Task: estimate the HSE06 (partly with r2SCAN force constants) + T-matrix and Boltzmann transport result for As on P's site in zinc-blende AlP (F-43m) (neutral, 1e20 defects/cm³) (remark: the same calculation in r2SCAN missed its lab check).
Answer: κ_ph at T = 200 K 91.4 W/(m·K), κ_ph at T = 400 K 48.2 W/(m·K) and κ_ph at T = 600 K 33.0 W/(m·K)